Task: estimate the r2SCAN result for monoclinic Ba-Hg-Pb compound BaHgPb in C2/m, no. 12 (ε_biax = +3% in the (001) plane).
Answer: lattice parameter a 12.58 Å, lattice constant b 5.488 Å, length of lattice vector c 8.664 Å, D_calc 8.634 g/cm³, mean nearest-neighbour (NN) spacing 3.223 Å and minimum first-shell distance around Pb 3.122 Å